Simulation summary

[HSE] CsK3H4S2Se2 in P1 (remark: doubtful: it includes the strain energy of another functional's geometry): mixing enthalpy with respect to P-1 Cs2H2SSe and P-1 K2H2SSe = 13.35 meV per atom